According to diode avalanche simulation with ionisation coefficients from HSE06-matched PBE bands and PBE phonons, 0.5-micron-thick In4AsP3 with 1E15/cm³ doping has a breakdown voltage of 24.1 V. According to DFT-PBE, the (0001) surface plane of NaW2P3 (sodium tungsten phosphide) [P63/mmc, #194] has a surface energy of 0.67 J/m2.